Calculated properties

According to LDA, Mn2AsCl [P4mm] (-1.2% biaxial strain in the (001) plane) (remark: doubtful) has a density of electronic states g(E) within roughly 0.4 eV on either side of the Fermi level of 0.480 states/eV per atom. At the PET-OMat-S+D3(BJ) (machine-learned potential) level, MgSiN₂ [No. 160] ((0001)-plane biaxial strain: -3%) shows a min. optical phonon freq. at Γ (imag. as negative) of 179.7 1/cm. According to MEAM (force field), Fe₃Co₂Ni₇ [No. 38] (uniaxial strain ε = +2% along [001]) has a volume of 11.3 Å3/atom. According to r2SCAN, CuAl₃ [No. 123] has a heat of formation of -0.10 eV per atom. According to RPBE, CdMn₃Se₄ [No. 164] (P = 1.5 GPa) has a highest spin magnetic moment among all atomic sites of 4.188 μ_B. At the PET-OMat-S (machine-learned potential) level, α-GeTe [No. 160] ((0001)-plane biaxial strain: -0.75%) shows a min. optical phonon freq. at Γ (imag. as negative) of 105.3 1/cm. According to PET-OMat-S (machine-learned potential), Ba₂CuCrF₈ [No. 69] has a min. optical phonon freq. at Γ (imag. as negative) of 55.83 1/cm. At the MACE-MPA-0+D3(BJ) (machine-learned potential) level, CsLuS₂O₈ [No. 12] (biaxially strained by +1.5% in the (100) plane, cell otherwise fixed) shows an E_strain of 1.810 meV per atom and an average in-plane stress (σxx + σyy)/2 (tensile > 0) of 1.029 GPa. According to PBE, cubic SrHfO3 [Pm-3m] (remark: doubtful: it includes the strain energy of another functional's geometry) has a heat of formation of -3.44 eV per atom. In experiments on SrHfO3 (monoclinic), the formation enthalpy is -1827 kJ/mol. At the PBE level, FeCo2IrAl8 [P4/mmm] (at 4 GPa) shows a volume of 15.3 Å3/atom. At the r2SCAN level, InGaS₃ [No. 161] (biaxially strained by +3% in the (0001) plane, cell otherwise fixed) shows an E_strain of 22.23 meV per atom and an average in-plane stress (σxx + σyy)/2 (tensile > 0) of 5.379 GPa. At the HSE06@PBE level, BaAl2ZrO6 [R32] shows a theoretical Eg of 4.94 eV. At the PBE level, As₂GaN₃ [No. 6] (remark: doubtful: it includes the strain energy of another functional's geometry) shows a heat of formation of 0.41 eV per atom. At the PBE level, TaNbCo₄ [No. 187] (ferromagnetic) shows a heat of formation of -0.19 eV per atom. At the PBE level, YOBiS₂ [No. 129] (remark: doubtful: it includes the strain energy of another functional's geometry) shows a heat of formation of -1.69 eV per atom. According to GLLB-SC, tetragonal PbTiO₃ (P = 8 GPa) (remark: doubtful) has an electron effective mass of 0.89 m0. At the PBE level, AlGaAs2 [P-4m2] (on the lattice of AlGaP2) shows a mean NN distance of 2.383 Å and an average As-site bond length (4 nearest neighbors) of 2.384 Å. At the PBE level, Ba₂H₆CoO₆ [No. 14] shows a highest spin magnetic moment among all atomic sites of 2.436 μ_B. At the AM05 level, CdFe₂O₄ [No. 141] (remark: doubtful: it includes the strain energy of another functional's geometry) shows a heat of formation of -1.08 eV per atom. In the lab, CdFe2O4 (Fd-3m) shows a formation enthalpy of -1069.8 kJ/mol. At the PBEsol level, LiNbO3-type LiTaO₃ (uniaxial strain ε = -1% along [112̄0]) shows a ⟨ε⊥⟩ of 0.215 %. According to MACE-MPA-0 (machine-learned potential), Rh₅Ga₂As [No. 55] has a volume of 14.3 Å3/atom. According to PBE, Ni₂CuAl [No. 156] (at the lattice parameters of Ni₂CuSn) (remark: doubtful: the result may have an error that comes from the set-up or the analysis) has an average first-shell bond length around the Al site of 2.732 Å. According to HSEsol, Al3InN4 [Pm-3m] has a theoretical smallest direct gap of 4.520 eV. At the PBEsol level, Mg2Zn5O7 [Cm] (+1.2% biaxial strain in the (001) plane) shows a hole effective mass (harmonic mean over directions) of 0.641 m0, an E_strain of 2.234 meV per atom and an average in-plane stress (σxx + σyy)/2 (tensile > 0) of 2.690 GPa. According to PBE+D3(BJ), PbMg₂I₆ [No. 160] (uniaxial strain ε = -0.8% along [0001]) has a lattice parameter a of 4.233 Å, a cell length c of 62.29 Å, a mass per unit volume of 5.242 g/cm^3, a mean NN distance of 3.026 Å, a d_min(I–first shell) of 2.940 Å and a first-shell I bond distance (max.) of 3.199 Å. According to PBE, LiPb₂O₆I [No. 225] has a volume of 13.2 Å3/atom. At the MS2 level, Ti₅C₂N₃ [No. 166] ((0001)-plane biaxial strain: -1%) shows a density of electronic states g(E) within roughly 0.2 eV on either side of the Fermi level of 0.307 states/eV per atom, an E_strain of 4.151 meV per atom and an average in-plane stress (σxx + σyy)/2 (tensile > 0) of -6.300 GPa. At the EAM (force field) level, FeNi₄ [No. 12] (uniaxial strain ε = +0.8% along [100]) shows an E_strain of 0.429 meV per atom and a tension-positive uniaxial stress of 1.620 GPa. According to PBE, TaNb2Sb3 [Cm] has a min. optical phonon freq. at Γ (imag. as negative) of 70.71 1/cm. At the r2SCAN level, InGaNAs [No. 156] ((112̄0)-plane biaxial strain: -0.5%) shows a volume of 18.9 Å3/atom. At the MACE-MPA-0 (machine-learned potential) level, PbSnCS [R3m] (remark: doubtful: it includes the strain energy of another functional's geometry) shows a heat of formation of 0.53 eV per atom. According to optB88-vdW, HfTi₂CN₂ [No. 156] (remark: doubtful: it includes the strain energy of another functional's geometry) has a heat of formation of -1.78 eV per atom.